Simulation summary

According to MACE-MPA-0 (machine-learned potential), SrLaCu (Cmcm, #63) (remark: doubtful: it relaxed to a cell whose proportions differ from the given one's by over 8%) has a shear modulus (VRH average) of 7.95 GPa, a Young's modulus E in the Hill approximation of 21.28 GPa, a Hill-averaged Poisson ratio of 0.339, a speed of sound (longitudinal, polycrystalline) of 2.639 km/s, a polycrystalline transverse sound velocity of 1.304 km/s and a θ_D^el of 134.1 K. At the PET-OMAD-S (machine-learned potential) level, HfZr3N (Pm-3m, #221) shows a shear modulus (VRH average) of 54.32 GPa, a Young's modulus E in the Hill approximation of 143.4 GPa, an elastic tensor component C11 of 186.8 GPa, an elastic tensor component C12 of 105.9 GPa, an elastic tensor component C44 of 66.16 GPa and a Hill-averaged Poisson ratio of 0.320. According to SevenNet-l3i5 (machine-learned potential), Ba2Nb2O7 (C2/m, #12) has a shear modulus (VRH average) of 15.96 GPa, a Young's modulus E in the Hill approximation of 43.35 GPa, a Hill-averaged Poisson ratio of 0.358, a speed of sound (longitudinal, polycrystalline) of 4.216 km/s, a polycrystalline transverse sound velocity of 1.982 km/s and a θ_D^el of 239.7 K. At the MACE-MPA-0 (machine-learned potential) level, Ba2FeCd (R3m, #160) shows a shear modulus (VRH average) of 5.27 GPa, a Young's modulus E in the Hill approximation of 13.77 GPa, an elastic tensor component C11 of 30.59 GPa, an elastic tensor component C12 of 16.06 GPa, an elastic tensor component C13 of 5.47 GPa and an elastic tensor component C33 of 10.80 GPa. At the PBEsol level, Bi2OTe2 (Cmc2_1, #36) shows a shear modulus (VRH average) of 14.94 GPa, a Young's modulus E in the Hill approximation of 39.18 GPa, a Hill-averaged Poisson ratio of 0.311, a speed of sound (longitudinal, polycrystalline) of 2.586 km/s and a polycrystalline transverse sound velocity of 1.354 km/s. According to PET-MAD-S 1.6 (machine-learned potential), Ba3Mg2Cu2P4 (P-3m1, #164) has a shear modulus (VRH average) of 37.53 GPa, a Young's modulus E in the Hill approximation of 92.08 GPa, an elastic tensor component C11 of 104.6 GPa, an elastic tensor component C12 of 30.55 GPa, an elastic tensor component C13 of 33.99 GPa and an elastic tensor component C33 of 99.21 GPa. According to PET-OMat-S (machine-learned potential), HfNi6Sn (P4/mmm, #123) has a shear modulus (VRH average) of 85.58 GPa, a Young's modulus E in the Hill approximation of 221.4 GPa, an elastic tensor component C11 of 261.7 GPa, an elastic tensor component C12 of 137.7 GPa, an elastic tensor component C13 of 137.9 GPa and an elastic tensor component C33 of 258.1 GPa. At the PET-OMat-S (machine-learned potential) level, Na2CaPbCl6 (R3, #146) shows a shear modulus (VRH average) of 9.24 GPa, a Young's modulus E in the Hill approximation of 24.47 GPa, an elastic tensor component C11 of 35.06 GPa, an elastic tensor component C12 of 18.26 GPa, an elastic tensor component C13 of 17.62 GPa and an elastic tensor component C33 of 31.65 GPa. According to MACE-MPA-0 (machine-learned potential), TiMoAl2 (Imm2, #44) has a shear modulus (VRH average) of 39.90 GPa, a Young's modulus E in the Hill approximation of 109.5 GPa, a Hill-averaged Poisson ratio of 0.372, a speed of sound (longitudinal, polycrystalline) of 6.086 km/s, a polycrystalline transverse sound velocity of 2.748 km/s and a θ_D^el of 369.7 K. At the PET-OMAD-S (machine-learned potential) level, VNbMo6 (Amm2, #38) shows a shear modulus (VRH average) of 82.51 GPa, a Young's modulus E in the Hill approximation of 221.7 GPa, a Hill-averaged Poisson ratio of 0.344, a speed of sound (longitudinal, polycrystalline) of 5.949 km/s, a polycrystalline transverse sound velocity of 2.904 km/s and a θ_D^el of 391.5 K. At the HSE06 level, HfNb3P4 (Pm-3m, #221) shows a shear modulus (VRH average) of 107.8 GPa, a Young's modulus E in the Hill approximation of 269.3 GPa, an elastic tensor component C11 of 465.3 GPa, an elastic tensor component C12 of 35.56 GPa, an elastic tensor component C44 of 65.29 GPa and a Hill-averaged Poisson ratio of 0.249. According to SevenNet-l3i5 (machine-learned potential), Sr3Ti2SnO9 (P-3m1, #164) has a shear modulus (VRH average) of 92.43 GPa, a Young's modulus E in the Hill approximation of 232.0 GPa, an elastic tensor component C11 of 279.8 GPa, an elastic tensor component C12 of 96.98 GPa, an elastic tensor component C13 of 97.79 GPa and an elastic tensor component C33 of 275.0 GPa. At the PET-OMat-S (machine-learned potential) level, Mg2SnSe4 (I-42m) shows a shear modulus (VRH average) of 11.02 GPa, a Young's modulus E in the Hill approximation of 28.48 GPa, an elastic tensor component C11 of 31.31 GPa, an elastic tensor component C12 of 13.34 GPa, an elastic tensor component C13 of 21.74 GPa and an elastic tensor component C33 of 33.38 GPa. According to BLYP+D3(BJ), Cs2Na2HgP2 (R-3m, #166) has a shear modulus (VRH average) of 3.68 GPa, a Young's modulus E in the Hill approximation of 10.26 GPa, an elastic tensor component C11 of 26.98 GPa, an elastic tensor component C12 of 9.59 GPa and an elastic tensor component C13 of 12.80 GPa. At the PET-OMAD-S (machine-learned potential) level, CsVOBr4 (C2, #5) shows a shear modulus (VRH average) of 3.99 GPa, a Young's modulus E in the Hill approximation of 10.34 GPa, a Γ-point frequency of the computational cell's topmost phonon branch of 1037 cm-1, a Hill-averaged Poisson ratio of 0.297, a speed of sound (longitudinal, polycrystalline) of 1.844 km/s and a polycrystalline transverse sound velocity of 0.992 km/s. According to PET-OMat-S (machine-learned potential), ZnCdSn2Sb4 (I-4, #82) has a shear modulus (VRH average) of 15.87 GPa, a Young's modulus E in the Hill approximation of 41.57 GPa, an elastic tensor component C11 of 47.78 GPa, an elastic tensor component C12 of 30.08 GPa, an elastic tensor component C13 of 30.61 GPa and an elastic tensor component C33 of 50.20 GPa. According to PET-OMat-S (machine-learned potential), TiVSi2 (Pmc2_1, #26) has a shear modulus (VRH average) of 91.91 GPa, a Young's modulus E in the Hill approximation of 230.6 GPa, a Hill-averaged Poisson ratio of 0.255, a speed of sound (longitudinal, polycrystalline) of 7.796 km/s, a polycrystalline transverse sound velocity of 4.473 km/s and a θ_D^el of 613.7 K. At the PET-OMAD-S (machine-learned potential) level, In2B3P5 (Imm2, #44) shows a shear modulus (VRH average) of 63.90 GPa, a Young's modulus E in the Hill approximation of 159.3 GPa, a Hill-averaged Poisson ratio of 0.247, a speed of sound (longitudinal, polycrystalline) of 6.580 km/s, a polycrystalline transverse sound velocity of 3.816 km/s and a θ_D^el of 502.7 K. At the SevenNet-0 (machine-learned potential) level, Sc4N3 (I4/mmm) shows a shear modulus (VRH average) of 81.99 GPa, a Young's modulus E in the Hill approximation of 210.6 GPa, an elastic tensor component C11 of 288.6 GPa, an elastic tensor component C12 of 109.4 GPa, an elastic tensor component C13 of 97.48 GPa and an elastic tensor component C33 of 278.2 GPa. At the EAM (force field) level, PtAgCu2 (P2/m, #10) shows a shear modulus (VRH average) of 42.50 GPa, a Young's modulus E in the Hill approximation of 114.7 GPa, a Hill-averaged Poisson ratio of 0.350, a speed of sound (longitudinal, polycrystalline) of 3.751 km/s, a polycrystalline transverse sound velocity of 1.802 km/s and a θ_D^el of 252.5 K. According to MACE-MPA-0 (machine-learned potential), ordered Ir2Ge0.5Si0.5 (P4/mmm, #123) has a shear modulus (VRH average) of 79.13 GPa, a Young's modulus E in the Hill approximation of 213.4 GPa, an elastic tensor component C11 of 336.0 GPa, an elastic tensor component C12 of 227.1 GPa, an elastic tensor component C13 of 142.5 GPa and an elastic tensor component C33 of 411.8 GPa. According to PET-MAD-S 1.6+D3(BJ) (machine-learned potential), Sc3Se2SF3 (R32, #155) has a shear modulus (VRH average) of 45.34 GPa, a Young's modulus E in the Hill approximation of 119.6 GPa, an elastic tensor component C11 of 195.0 GPa, an elastic tensor component C12 of 126.7 GPa, an elastic tensor component C13 of 44.76 GPa and an elastic tensor component C33 of 186.6 GPa. According to MACE-MPA-0+D3(BJ) (machine-learned potential), SrKTlO2 (C2/m) has a shear modulus (VRH average) of 20.25 GPa, a Young's modulus E in the Hill approximation of 51.24 GPa, a Γ-point frequency of the computational cell's topmost phonon branch of 406.8 cm-1, an alloy formation enthalpy from the R-3m parent compounds SrTl2O2 and SrK2O2 of -142.7 meV per atom, a Hill-averaged Poisson ratio of 0.265 and a speed of sound (longitudinal, polycrystalline) of 3.317 km/s. According to MACE-MPA-0 (machine-learned potential), K2NiF2Br2 (C2/m, #12) has a shear modulus (VRH average) of 9.67 GPa, a Young's modulus E in the Hill approximation of 25.00 GPa, a Hill-averaged Poisson ratio of 0.293, a speed of sound (longitudinal, polycrystalline) of 3.213 km/s, a polycrystalline transverse sound velocity of 1.739 km/s and a θ_D^el of 198.0 K. According to PET-OMAD-S (machine-learned potential), γ-MgH2 (Pbcn, #60) (Pca2_1 starting structure) has a shear modulus (VRH average) of 30.30 GPa, a Young's modulus E in the Hill approximation of 75.61 GPa, a relative energy (rutile phase = 0) of -0.55 meV per atom, a Hill-averaged Poisson ratio of 0.248, a speed of sound (longitudinal, polycrystalline) of 7.810 km/s and a polycrystalline transverse sound velocity of 4.522 km/s. According to PET-OMat-S (machine-learned potential), Ga3Al2AsP4 (Imm2, #44) has a shear modulus (VRH average) of 46.95 GPa, a Young's modulus E in the Hill approximation of 116.4 GPa, a Hill-averaged Poisson ratio of 0.240, a H_V (empirical estimate) of 7.089 GPa, a speed of sound (longitudinal, polycrystalline) of 6.186 km/s and a polycrystalline transverse sound velocity of 3.619 km/s. At the PET-MAD-S 1.6 (machine-learned potential) level, Mg3Pt2PdGa3 (P-62m, #189) shows a shear modulus (VRH average) of 25.62 GPa, a Young's modulus E in the Hill approximation of 70.96 GPa, an elastic tensor component C11 of 128.4 GPa, an elastic tensor component C12 of 88.07 GPa, an elastic tensor component C13 of 93.90 GPa and an elastic tensor component C33 of 116.0 GPa. At the PBEsol level, Zn3S2Te (I-4m2, #119) shows a shear modulus (VRH average) of 29.16 GPa, a Young's modulus E in the Hill approximation of 76.38 GPa, an elastic tensor component C11 of 116.8 GPa, an elastic tensor component C12 of 32.01 GPa and an elastic tensor component C13 of 54.28 GPa. In experiments on Cd (P63/mmc), the shear modulus is 24.03 GPa (cast), the Young's modulus is 55.2 GPa (hexagonal), the C11 is 116 GPa (hexagonal, single crystal, 298 K), the C12 is 40 GPa (hexagonal, single crystal, 298 K, adiabatic), the C13 is 41 GPa and the C33 is 51.3 GPa (hcp, single crystal). At the PBEsol level, hcp Cd shows a shear modulus (VRH average) of 20.18 GPa, a Young's modulus E in the Hill approximation of 53.74 GPa, an elastic tensor component C11 of 126.2 GPa, an elastic tensor component C12 of 56.51 GPa, an elastic tensor component C13 of 35.76 GPa and an elastic tensor component C33 of 46.21 GPa. At the rVV10 level, GaBrI2 (P-1) shows a shear modulus (VRH average) of 4.52 GPa, a Young's modulus E in the Hill approximation of 11.98 GPa and a Hill-averaged Poisson ratio of 0.325. According to PET-MAD-S 1.6+D3(BJ) (machine-learned potential), Cd3Hg3Se2Te4 (C222, #21) has a shear modulus (VRH average) of 12.60 GPa, a Young's modulus E in the Hill approximation of 34.45 GPa, a Γ-point frequency of the computational cell's topmost phonon branch of 172.5 cm-1, an alloy formation enthalpy from the I-4m2 parent compounds Hg3SeTe2 and Cd3SeTe2 of 0.668 meV per atom, a Hill-averaged Poisson ratio of 0.367 and a speed of sound (longitudinal, polycrystalline) of 2.970 km/s. At the PBEsol level, Sn2Ge7Si3 (P3m1, #156) shows a shear modulus (VRH average) of 43.50 GPa, a Young's modulus E in the Hill approximation of 106.7 GPa, an elastic tensor component C12 of 36.47 GPa, an elastic tensor component C13 of 25.90 GPa, an elastic tensor component C33 of 151.2 GPa and an elastic tensor component C44 of 34.80 GPa.